Compound	Space group	System	Theory	Remark	Result	experiment
ThGe2 (thorium digermanide)	Cmcm	-	PET-MAD-S 1.6 (machine-learned potential)	-	formation energy -0.7 eV per atom	-
low cristobalite (silica)	-	(100)-oriented surface, 5.0 Å slab	DFT-PBEsol	-	electron affinity 2.9 eV	SiO2 (phase not stated): electron affinity 0.9 eV
Al2MnCu	P4/mmm	(110)-oriented surface, 6.0 Å slab	optB88-vdW	-	density of states within about 0.2 eV of the Fermi level 0.524 states/eV per atom; spin polarisation near the Fermi level -43.77 %; largest spin moment on one atom 3.056 μB	-
Mg3SSe2	P3m1	(11-20)-oriented surface, 8.3 Å slab	DFT-PBE	-	computed smallest direct gap 2.871 eV	-
BiSbTe3	R3m	2D sheet, 2L	r²SCAN+rVV10	doubtful	electron affinity 4.3 eV	-
SnPbTe2	R-3m	-	DFT-PBEsol	-	lattice constant a 4.503 Å; lattice constant c 22.05 Å	-
PdCuSi2Ge2	R3m	-	optB86b-vdW	doubtful: it includes the strain energy of another functional's geometry	energy of mixing from PdCuSi4 and PdCuGe4 in the R-3m structure 26.69 meV/atom	-
ZnGeHf2O6	R3	-	MACE-MPA-0 (machine-learned potential)	-	formation energy -2.6 eV per atom	-